* Sc3CuAg2 [P4/mmm, no. 123]: r2SCAN colour CIELAB (L*) 67, colour CIELAB (a*) 10, colour CIELAB (b*) 2, colour CIELAB (C*) 11
* Pu2TeF4 [R-3m, no. 166]: r2SCAN+U formation energy -3.56 eV per atom
* FeCo3 [P4/nmm, no. 129]: r2SCAN elastic constant (C11) 291 GPa, elastic constant (C12) 157 GPa, elastic constant (C13) 157 GPa, elastic constant (C33) 298 GPa, elastic constant (C44) 154 GPa, elastic constant (C66) 156 GPa
* CsTmBeSe3 [P21/m, no. 11]: r2SCAN+rVV10 formation energy -1.64 eV per atom
* Ba2AgMoO6 [C2/m, no. 12]: r2SCAN magnetic moment 0.00 μB per atom
* Ca2AgGa3Ge4 [P-4m2, no. 115]: r2SCAN formation energy -0.27 eV per atom
* YZnGa [Imm2, no. 44]: r2SCAN formation energy -0.64 eV per atom
* SrCaVF6 [P-31c, no. 163]: r2SCAN+U nearest neighbours (V–F) 2.09 Å, nearest neighbours (Ca–F) 2.25 Å, nearest neighbours (Sr–F) 2.44 Å